## Hf2ZrBC2 in P3m1, +2% uniaxial strain along [0001]
LDA results
near-Fermi-level density of states (DOS, window half-width ≈ 0.2 eV): 0.232 states/eV per atom